Calculated properties

Q: What does transition-state theory on r2SCAN-D4//PBE0-D3(BJ) give for the gas-phase reaction SiF3(OtBu) → SiF3(OH) + Me2C=CH2 (remark: not checked against measurements)?
A: The log10[k∞(200 °C)/s⁻¹] is -6.2, the log10[k∞(300 °C)/s⁻¹] is -2.6 and the log10[k∞(400 °C)/s⁻¹] is 0.0.

Q: What does transition-state theory on CCSD(T)//PBE0-D3(BJ) give for the gas-phase reaction SnMe3(NEt2) → SnMe3(NHEt) + C2H4 (remark: not checked against measurements)?
A: The log10[k∞(200 °C)/s⁻¹] is -14.6, the log10[k∞(300 °C)/s⁻¹] is -9.7 and the log10[k∞(400 °C)/s⁻¹] is -6.3.

Q: What does transition-state theory on r2SCAN-D4//PBE0-D3(BJ) give for the gas-phase reaction Mo(NEt2)4 → Mo(NHEt)(NEt2)3 + C2H4 (remark: not checked against measurements)?
A: The log10[k∞(200 °C)/s⁻¹] is -15.4, the log10[k∞(300 °C)/s⁻¹] is -10.3 and the log10[k∞(400 °C)/s⁻¹] is -6.7.

Task: estimate the transition-state theory on CCSD(T)//PBE0-D3(BJ) result for the gas-phase reaction TeH(OH) → Te + H2O (remark: not checked against measurements; the products need a change of spin).
Answer: log10[k∞(200 °C)/s⁻¹] -5.5, log10[k∞(300 °C)/s⁻¹] -2.2 and log10[k∞(400 °C)/s⁻¹] 0.0

Q: What does transition-state theory on ωB97M-V//PBE0-D3(BJ) give for the gas-phase reaction NbH(OEt)4 → Nb(OEt)3 + EtOH (remark: not checked against measurements; the saddle lies below the separated products)?
A: The log10[k∞(200 °C)/s⁻¹] is -8.4, the log10[k∞(300 °C)/s⁻¹] is -4.6 and the log10[k∞(400 °C)/s⁻¹] is -1.9.

Q: What does transition-state theory on r2SCAN-D4//PBE0-D3(BJ) give for the gas-phase reaction Ge(iPr)4 → GeH(iPr)3 + propene (remark: not checked against measurements)?
A: The log10[k∞(200 °C)/s⁻¹] is -25.4, the log10[k∞(300 °C)/s⁻¹] is -18.4 and the log10[k∞(400 °C)/s⁻¹] is -13.5.

Q: What does transition-state theory on r2SCAN-D4//PBE0-D3(BJ) give for the gas-phase reaction GeCl3(OEt) → GeHCl3 + MeCHO (remark: not checked against measurements)?
A: The log10[k∞(200 °C)/s⁻¹] is -14.8, the log10[k∞(300 °C)/s⁻¹] is -9.7 and the log10[k∞(400 °C)/s⁻¹] is -6.2.

Q: What does transition-state theory on CCSD(T)//PBE0-D3(BJ) give for the gas-phase reaction Ge(OMe)4 → GeH(OMe)3 + HCHO (remark: not checked against measurements)?
A: The log10[k∞(200 °C)/s⁻¹] is -17.6, the log10[k∞(300 °C)/s⁻¹] is -12.1 and the log10[k∞(400 °C)/s⁻¹] is -8.2.

Q: What does transition-state theory on ωB97M(2)//PBE0-D3(BJ) give for the gas-phase reaction MoO2HCl → MoO2 + HCl (remark: not checked against measurements; the saddle lies below the separated products; the products need a change of spin)?
A: The log10[k∞(200 °C)/s⁻¹] is -17.2, the log10[k∞(300 °C)/s⁻¹] is -11.2 and the log10[k∞(400 °C)/s⁻¹] is -7.2.

Task: estimate the transition-state theory on CCSD(T)//PBE0-D3(BJ) result for the gas-phase reaction SnH3(vinyl) → SnH4 + C2H2 (remark: not checked against measurements).
Answer: log10[k∞(200 °C)/s⁻¹] -25.8, log10[k∞(300 °C)/s⁻¹] -18.8 and log10[k∞(400 °C)/s⁻¹] -13.9

Q: What does transition-state theory on PBE0-D3(BJ) give for the gas-phase reaction Al(iPr)3 → AlH(iPr)2 + propene (remark: not checked against measurements; the saddle lies below the separated products)?
A: The log10[k∞(200 °C)/s⁻¹] is 0.0, the log10[k∞(300 °C)/s⁻¹] is 2.2 and the log10[k∞(400 °C)/s⁻¹] is 3.8.

Q: What does transition-state theory on r2SCAN-D4//PBE0-D3(BJ) give for the gas-phase reaction BH2Me → BH + CH4 (remark: not checked against measurements)?
A: The log10[k∞(200 °C)/s⁻¹] is -28.7, the log10[k∞(300 °C)/s⁻¹] is -21.4 and the log10[k∞(400 °C)/s⁻¹] is -16.2.